DFT results

| Crystal | Symmetry | Method | Result |
|---|---|---|---|
| BaCu2F8 | C2 | r2SCAN meta-GGA | energy above the ground-state hull 77 meV per atom; cohesive energy (E_coh) 3.85 eV/atom; density ρ 4.05 g/cc |
| Au2SeBr3 | P-1 | r2SCAN+rVV10 shifted to the HSE06 gap | static index of refraction (electronic only) 3.65; high-frequency dielectric constant 13.3; refractive index at 589 nm 2.46; birefringence Δn at long wavelengths 2.642; refractive-index anisotropy at 589 nm 0.618; absorption threshold for vertical transitions at α = 1 μm⁻¹ 0.87 eV |